Simulation summary

According to r2SCAN, the (101) surface of Ag3VO4 (space group I-42m) has an E_surf of 0.45 J m⁻².
According to HSE06, TbCuTe2 (space group #156) (remark: 4f levels left out) has a computed minimum direct band gap of 2.03 eV and a computed band gap with SOC of 0.81 eV.
At the BSE on r²SCAN level, α-Ba2ZrF8 shows a fluorine K-edge XANES linear dichroic signal of 1.14 Mb and an E_CBM − E_peak for the first F K-edge XANES peak (BSE) of 3.4 eV.
According to r²SCAN+rVV10, ordered ScSe0.75S0.25 (space group #221) has a cell volume per atom of 19.5 Å3/atom.